SiH3SiHSiH3 adsorbed on Si-terminated tetragonal MoSi2(112) precovered with 1.8 C6H6 per nm², 1.65 nm² cell by rev-vdW-DF2 → shortest bond from adsorbate Si to surface Si 2.38 angstrom, maximum Si-H bond length within the adsorbate 1.51 angstrom, longest silicon-silicon bond length in the adsorbate 2.37 angstrom